Computed values

[DFT-LDA] CdInGaSe₄ [I-4, no. 82], tin atom occupying a gallium lattice site, sublattice concentration 1/5 (remark: doubtful: the moment doesn't fit the electron count, so bands are partly filled on this k-mesh): M_tot per cell = 0.745 μB, highest spin moment of any atom = 0.128 μB
[DFT-LDA] GaAl3P3As [Pmm2], neutral P vacancy (site 3 of 3), 32-atom cell (remark: doubtful): M_tot per cell = 0.000 μB, highest spin moment of any atom = 0.000 μB